Calculated properties

hexagonal Hf$_{2}$MoN$_{3}$ (P$\bar{6}$m2), neutral native N interstitial, 48-atom supercell, referenced to the pure elements
functional: rev-vdW-DF2
remark: doubtful: it includes the strain energy of another functional's geometry
formation energy: 1.56 eV

tetragonal Ba$_{2}$Mg$_{4}$Sn$_{3}$Sb (P$\bar{4}$m2), neutral native Sn interstitial, 40-atom supercell, referenced to the pure elements
functional: vdW-DF3-opt1
remark: doubtful: it includes the strain energy of another functional's geometry
formation energy: 1.97 eV

tetragonal MgCuIn$_{4}$ (I4/mcm), neutral In vacancy, 24-atom supercell, referenced to the pure elements
functional: SevenNet-0 (machine-learned potential)
formation energy: 0.29 eV

monoclinic Na$_{2}$MgZrSe$_{4}$ (P2/m), neutral Mg vacancy, 32-atom supercell, referenced to the pure elements
functional: BEEF-vdW
remark: doubtful: it includes the strain energy of another functional's geometry
formation energy: 4.26 eV

Ca5Y3S8 (R-3m), neutral Ca vacancy (site 2 of 3), 32-atom cell, from the pure elements
functional: DFT-LDA
remark: doubtful: it includes the strain energy of another functional's geometry
formation energy: 2.68 eV

triclinic KCu$_{2}$BiCl$_{6}$ (P$\bar{1}$), neutral Cu vacancy, 30-atom supercell, referenced to the pure elements
functional: PET-OMat-S (machine-learned potential)
formation energy: 0.02 eV

cubic PdCu$_{4}$Sb (F$\bar{4}$3m), neutral Sb vacancy, 24-atom supercell, referenced to the pure elements
functional: SevenNet-0 (machine-learned potential)
formation energy: 1.35 eV

HfCoIn5 (P4/mmm), neutral In vacancy (11-fold site), 28-atom cell, from the pure elements
functional: DFT (PBEsol)
formation energy: 0.58 eV

Sc12GaAl3 (P4/mmm), neutral Sc vacancy (site 5 of 5), 32-atom cell, from the pure elements
functional: DFT-LDA
remark: doubtful: it includes the strain energy of another functional's geometry
formation energy: 1.98 eV

orthorhombic ordered Ga$_{0.75}$Al$_{0.25}$Sb (C222$_{1}$), neutral Ga vacancy (site 1 of 2), 32-atom supercell, referenced to the pure elements
functional: r2SCAN meta-GGA
remark: doubtful
formation energy: 2.80 eV

tetragonal Zr$_{2}$Pd$_{2}$Cu$_{2}$GaAl (P$\bar{4}$m2), neutral Al-on-Ga antisite defect, 32-atom supercell, referenced to the pure elements
functional: HSE06 hybrid DFT
remark: doubtful: it includes the strain energy of another functional's geometry
formation energy: -0.21 eV

In2Al2P3As (P3m1), neutral Al vacancy (next to 1 As and 3 P), 32-atom cell, from the pure elements
functional: MACE-MPA-0 (machine-learned potential)
formation energy: 3.70 eV

hexagonal LaPd$_{3}$In$_{2}$ (P6$_{3}$/mmc), neutral native La interstitial, 36-atom supercell, referenced to the pure elements
functional: PET-OMAD-S (machine-learned potential)
formation energy: 1.53 eV

monoclinic Ag$_{8}$Al$_{3}$ (C2/m), neutral Al vacancy (next to 12 Ag), 33-atom host supercell, Al-rich regime
functional: r2SCAN meta-GGA
formation energy: 0.81 eV

monoclinic ZrNbTi$_{6}$Si$_{8}$ (P2/m), neutral Ti vacancy (site 4 of 4), 32-atom supercell, referenced to the pure elements
functional: DFT (PBEsol)
formation energy: 1.99 eV

Ra2CaPtO6 (Fm-3m), neutral Ca vacancy, 40-atom cell, from the pure elements
functional: r2SCAN-L
remark: doubtful: it includes the strain energy of another functional's geometry
formation energy: 7.99 eV